DFT results

crystal & space group & functional & net magnetic moment μ [μ_B/atom] \\
\hline
KMg2HTe2 & #123 & r2SCAN+rVV10 & 0.00 \\
LaC6 & P63/mmc & PBEsol & 0.00 \\
Ca6SnO8 & #194 & HSE06 & 0.00 \\
LiThAl44Si14 & #83 & r2SCAN & 0.00 \\